Formula; Case; Theory; Remark; E_ads (negative for stable adsorption) [eV]
Cl2/chlorinated rutile-TiO2(110) (Cl_t 2.6 nm⁻², Cl_br 2.6 nm⁻²); non-dissociative adsorption, θ = 0.87 nm⁻²; r2SCAN+rVV10; "not checked against measurements; depends on the slab's thickness"; -0.86